crystal & system & functional & log10 k_fwd (s⁻¹) at 200 °C & log10 k_fwd (s⁻¹) at 300 °C & log10 k_fwd (s⁻¹) at 400 °C & log10 of the reverse rate coefficient in s⁻¹ per surface site at 300 °C, for unit coverages of the reacting species & reactive sticking coefficient at 300 °C (log10) \\
\hline
reaction Rh(EtCp)(chd)* → Rh(cyclo[C(CHCH3)CHCHCHCH])(chd)* + H* on Rh(211) & chd: 1,3-cyclohexadiene & harmonic transition-state theory on RPBE//rev-vdW-DF2 & 5.2 & 6.6 & 7.6 & -4.6 & -7.5 \\